Simulation summary

Task: estimate the DFT (r2SCAN) result for C3 N6 Sc2 (C2/m, no. 12).
Answer: mean distance from the Sc site to its 7 nearest neighbours 2.293 Å